Calculated properties

* HfO2 (Pca21), F on O's site, charge 0, spin 1/2, on the O site with 3 Hf at a mean 2.10 Å, about C1 symmetry, nucleus: Hf with 7 O at 2.07 to 2.19 Å, 3.3 Å from the atom with the most spin: DD-PBE0 on HSE06 geometries (remark: hardly checked against measurements for such a metal; this charge is never the stable one; the electron may be partly the host's own; the orbital term is left out, and may be large; the isotropic part lacks core polarization) A_iso(¹⁷⁷Hf) -9.65 MHz, axial part (A∥ − A_iso)/2 of the ¹⁷⁷Hf hyperfine tensor 2.26 MHz